TaZn3(0001) (P63/mmc) (film thickness 15.5 Å) was studied in r²SCAN, where its mean distance to the nearest neighbour equals 2.660 Å, its distance between the film's outermost nuclei equals 14.09 Å and its shortest distance between two atoms equals 2.584 Å.
Zr2Pt2GaBi(110) (I-42d) (film thickness 6.7 Å) was studied in r²SCAN, where its mean distance to the nearest neighbour equals 2.640 Å, its distance between the film's outermost nuclei equals 5.129 Å and its shortest distance between two atoms equals 2.551 Å.